Calculated properties

With r2SCAN+rVV10, we obtain for atomic chlorine adsorbed on the clean (110) facet of W (at an adsorbate coverage of 0.88 per square nanometre) a shortest bond from adsorbate Cl to surface W of 2.48 Å.